At the DFT (PBE) level, BeCoB (Pnma, orthorhombic) shows a volume of 8.3 Å³ per atom.